Calculations on orthorhombic VTiSi4 (F222) with DFT (PBEsol) yield a near-Fermi-level density of states (DOS, window half-width ≈ 0.2 eV) of 0.333 states/eV per atom.
Calculations on rhombohedral KIrSe2 (R-3m) with DFT (PBEsol) (remark: without LO-TO splitting) yield a top zone-centre optical mode of 220 cm⁻¹.
With BEEF-vdW, we obtain for trigonal Sc2GeTe (P3m1) (P3m1 order with 38% unlike pairs) (remark: doubtful: it includes the strain energy of another functional's geometry) an energy relative to the P63/mmc ordering of 116.6 meV per atom.
With HSE06 hybrid DFT, we obtain for SrZrTi2O7 (C2) a calculated band gap Eg of 5.65 eV.